crystal; space group; case; theory; result
(101)-oriented Zr5Os surface; No. 12; -; DFT (r2SCAN); WF 4.0 eV
Cu2AlBS4; No. 82; -; an optimally tuned hybrid with spin-orbit coupling; computed bandgap energy 3.3 eV
MgZn2Se3; Cmc21; temperature: 600, bands: hse06, carriers: electrons, doping: 19; r2SCAN's bands fitted to HSE06's (with spin-orbit coupling); energy gap E_g of the band structure used, at the HSE06+SOC level 2.79 eV
(310)-oriented Sr3Hg2 surface; No. 127; -; DFT (r2SCAN); γ_surf 0.5 J m-2